[HSE06 on r²SCAN geometries] amorphous InGaZnO4 of low density (4.75 g/cm³), O atom (bonded to 1 In and 2 Ga; 3.30 Å from the defect) at an O vacancy holding one H (charge +1; as H on metal; the missing O was bonded to 2 In and 1 Ga; nearest metals Ga at 1.8 Å, In at 2.3 Å, In at 2.7 Å, Zn at 3.2 Å and In at 3.5 Å) (remark: such values missed their lab check; a learned potential made the glass): ¹⁷O quadrupole coupling constant (C_Q) = 5.33 MHz